When the L12 MnPd3(1 1 1) surface (thickness t = 4.4 Å) is calculated with HISS (remark: doubtful: it includes the strain energy of another functional's geometry), the surface energy σ is 1.30 J m-2. When a Ge substitutional on As (6-fold site) in SrAs3 (C2/m) (8.33% Ge-doped) is calculated with DFT-r2SCAN, the density of electronic states g(E) within roughly 0.4 eV on either side of the Fermi level is 0.146 states/eV per atom.